Task: estimate the G0W0 with the Wannier-Mott model (from r²SCAN) result for AlCdSbS in #160 (remark: with the binding by the Wannier-Mott model).
Answer: calculated optical gap by G0W0 and the Bethe-Salpeter equation 1.29 eV and energy of the lowest direct exciton by G0W0 and the Bethe-Salpeter equation 1.29 eV